r2SCAN+rVV10 run on triclinic Ge2Po2TeS [P-1, no. 2], (2,2) superlattice finished: DOS near EF (about ±0.4 eV) = 0.336 states/eV per atom
DFT-HSE06 run on cubic V6MoFe [Pm-3, no. 200] finished: DOS near EF (about ±0.4 eV) = 0.779 states/eV per atom
v2-sregTM run on Sc4Hf2TlIn [P4/mmm], 1 + 1 superlattice finished: DOS near EF (about ±0.4 eV) = 0.990 states/eV per atom
rVV10 run on trigonal TaNbS4 [P-3m1, no. 164], (2,2) superlattice finished: DOS near EF (about ±0.4 eV) = 0.523 states/eV per atom
TPSS run on tetragonal PtMn2Ni2 [P4/m, no. 83], (1,1) superlattice finished: DOS near EF (about ±0.4 eV) = 0.754 states/eV per atom, spin polarization ratio near the Fermi energy = 9.69 %, highest spin magnetic moment among all atomic sites = 3.662 μB
DFT-r2SCAN run on Pt2Ag5Au5 [Pmmm], 1 + 1 superlattice finished: DOS near EF (about ±0.4 eV) = 0.343 states/eV per atom
mTASK run on Nb5Ag [Cmmm] finished: DOS near EF (about ±0.4 eV) = 0.858 states/eV per atom
r2SCAN+SOC run on orthorhombic MoPtSi [Pnma, no. 62] finished: DOS near EF (about ±0.4 eV) = 0.578 states/eV per atom
DFT-PBEsol run on MgY3C [Pm-3m] finished: DOS near EF (about ±0.4 eV) = 1.019 states/eV per atom
DFT-PBEsol run on orthorhombic Hf2Ti2PdCu [Cmmm, no. 65], (1,1) superlattice finished: DOS near EF (about ±0.4 eV) = 0.704 states/eV per atom
PBEsol+SOC run on TaTiSi [P4/nbm], 2 + 2 superlattice finished: DOS near EF (about ±0.4 eV) = 0.582 states/eV per atom
DFT-HSE06 run on CuAl2-type Ta2Ni finished: DOS near EF (about ±0.4 eV) = 0.660 states/eV per atom
optB88-vdW run on monoclinic YScTi4Co2 [Pm, no. 6], (1,1) superlattice finished: DOS near EF (about ±0.4 eV) = 1.278 states/eV per atom
DFT (LDA) run on tetragonal Zr2Ge [I4/mcm, no. 140] finished: DOS near EF (about ±0.4 eV) = 0.608 states/eV per atom
MVS run on tetragonal Ti4Ag [I4/mmm, no. 139] finished: DOS near EF (about ±0.4 eV) = 1.031 states/eV per atom
DFT-PBEsol run on orthorhombic Hf4Ir3Rh3 [Cmmm, no. 65], (1,1) superlattice finished: DOS near EF (about ±0.4 eV) = 0.691 states/eV per atom
DFT (LDA) run on hcp Y [P63/mmc] finished: DOS near EF (about ±0.4 eV) = 1.740 states/eV per atom
HSEsol run on L12 TiPd3 finished: DOS near EF (about ±0.4 eV) = 0.546 states/eV per atom
vdW-DF-cx run on Sc2BiSb [P3m1], 4 + 4 superlattice (remark: doubtful: differences from other cells or methods may come from unequal k-meshes, smearings or other settings) finished: DOS near EF (about ±0.4 eV) = 0.273 states/eV per atom
DFT-r2SCAN run on D03 Fe3Ga [Fm-3m, no. 225] finished: DOS near EF (about ±0.4 eV) = 0.747 states/eV per atom, spin polarization ratio near the Fermi energy = -53.37 %, highest spin magnetic moment among all atomic sites = 2.513 μB; vs expt.: ordered moment 2.18 μB (for Fe, 298 K, site D)
vdW-DF-cx run on orthorhombic Ti4Ni3Pt3 [Amm2, no. 38], (1,1) superlattice finished: DOS near EF (about ±0.4 eV) = 0.749 states/eV per atom
DFT (LDA) run on tetragonal K2AgF5 [P4/mmm, no. 123] finished: DOS near EF (about ±0.4 eV) = 0.432 states/eV per atom
AM05 run on tetragonal Sc3Ru2Fe [P4/mmm, no. 123] finished: DOS near EF (about ±0.4 eV) = 1.005 states/eV per atom, spin polarization ratio near the Fermi energy = -42.67 %, highest spin magnetic moment among all atomic sites = 1.751 μB
OFR2 run on hexagonal Ti2SnP [P63/mmc, no. 194] finished: DOS near EF (about ±0.4 eV) = 0.740 states/eV per atom
DFT-HSE06 run on orthorhombic CaNiPdGeSi [Pma2, no. 28], (2,2) superlattice finished: DOS near EF (about ±0.4 eV) = 0.361 states/eV per atom
LDA+SOC run on cubic IrPtAl2 [Fm-3m, no. 225], (1,1) superlattice finished: DOS near EF (about ±0.4 eV) = 0.530 states/eV per atom
DFT-HSE06 run on monoclinic Ti6TeS [C2/m, no. 12], (2,2) superlattice finished: DOS near EF (about ±0.4 eV) = 0.531 states/eV per atom
DFT-PBEsol run on orthorhombic SrIrRhB2 [F222, no. 22], (1,1) superlattice finished: DOS near EF (about ±0.4 eV) = 0.214 states/eV per atom
DFT-PBEsol run on orthorhombic WNi2 [Cmcm, no. 63] finished: DOS near EF (about ±0.4 eV) = 0.689 states/eV per atom
DFT-PBEsol run on FeMoCoPt [P4/mmm], 2 + 2 superlattice finished: DOS near EF (about ±0.4 eV) = 0.942 states/eV per atom, spin polarization ratio near the Fermi energy = -15.01 %, highest spin magnetic moment among all atomic sites = 2.595 μB
DFT-PBEsol run on trigonal Ca2Ni3CuSiGe [P3m1, no. 156], (1,1) superlattice finished: DOS near EF (about ±0.4 eV) = 0.507 states/eV per atom, Hill shear modulus = 43.90 GPa, Hill Young's modulus EH = 111.6 GPa, single-crystal elastic constant C11 = 216.6 GPa, single-crystal elastic constant C12 = 74.62 GPa, single-crystal elastic constant C13 = 24.05 GPa
DFT-r2SCAN run on trigonal Mg4RhNiAuAg [P3m1, no. 156], (3,3) superlattice finished: DOS near EF (about ±0.4 eV) = 0.388 states/eV per atom